{"compound": "NiFe3Na3O8", "space_group": "R-3m", "system": "(0001) in-plane biaxial strain of +0.8%", "method": "CHGNet 0.3.0 (machine-learned potential)", "energy relative to the unstrained cell [meV/atom]": 0.580, "mean in-plane stress, positive in tension [GPa]": 1.121}